Calculated properties

compound, system, method, nearest surface Rh distance from adsorbate O [angstrom], nearest surface Rh distance from adsorbate C [angstrom], longest O-C bond length in the adsorbate [angstrom], d(O–H) in the adsorbate [angstrom]
COOH on Rh(211) with 2.8 preadsorbed CH2CHCH2 per nm², slab area 1.07 × 10⁻¹⁴ cm² per cell, rev-vdW-DF2, 2.25, 1.96, 1.35, 0.98